* In-Sn compound In₃Sn₂ in #69, (001) plane strained biaxially by +1.6%: SevenNet-0 (machine-learned potential) (remark: doubtful: it relaxed to a cell whose proportions differ from the given one's by over 8%) volume 27.7 Å³ per atom
* Ti₂Al₃C₄ (titanium aluminum carbide) in #194: PW91 density of states within about 0.4 eV of the Fermi level 0.164 states/eV per atom
* Mo-Pt compound MoPt in #123: DFT-r2SCAN (remark: without LO-TO splitting) highest zone-center phonon 187 cm⁻¹
* MnVP2 in P-3m1: DFT (LDA) (remark: doubtful: it includes the strain energy of another functional's geometry) formation energy -0.70 eV per atom
* Ba₂HfO₄ (barium hafnium oxide) in #139, at p = 4 GPa: DFT-PBE elastic constant C33 222.1 GPa, elastic constant C44 45.41 GPa
* fluorite-type MgF₂: HSE06@PBE theoretical band gap 8.32 eV; vs experimental value: MgF2 (P42/mnm): band gap 12.0 eV
* WPO5 in Pnma, +1% uniaxial strain along [010]: PET-OMAD-S (machine-learned potential) energy relative to the unstrained cell 0.677 meV/atom, uniaxial stress, positive in tension 1.548 GPa
* Ni-Ag-In compound Ni₅AgIn₆ in #47, [100]–[010] shear strain: +3%: DFT-PBE mean distance to the nearest neighbour 2.640 Å, shortest distance from Ni to its first shell of neighbours 2.601 Å, longest distance from Ni to its first shell of neighbours 2.826 Å
* Fe-In compound Fe₃In₂ in #166, (0001) plane strained biaxially by +1%: DFT-PBEsol lattice constant a 5.270 Å, lattice constant c 19.31 Å, density 8.520 g/cm³, mean distance to the nearest neighbour 2.532 Å, shortest distance from Fe to its first shell of neighbours 2.427 Å, longest distance from Fe to its first shell of neighbours 2.794 Å
* ZnMg₃Si₂O₈ in #166: SevenNet-0 (machine-learned potential) lowest optical phonon at the zone centre (negative if imaginary) 132.0 cm⁻¹
* In₃NSb₂ in #71, at p = 4.5 GPa: PBE+D2 density of states within about 0.2 eV of the Fermi level 0.319 states/eV per atom
* cubic perovskite HfCaO₃ in #221: DFT-PBE electron effective mass 0.52 electron masses
* MoOS in #65, constrained to the TiOS lattice: DFT-PBEsol density of states within about 0.2 eV of the Fermi level 0.621 states/eV per atom
* VGeO4 in Cmmm: DFT-PBE volume 9.9 Å³ per atom
* PbAg₂GeSe₄ in #82, +2% strain along [110], no Poisson relaxation: DFT-PBE energy relative to the unstrained cell 1.724 meV/atom, uniaxial stress, positive in tension 0.955 GPa
* MoReS2Te2 in Imm2, +3% biaxial strain in the (001) plane: PET-OMAD-S (machine-learned potential) volume 21.8 Å³ per atom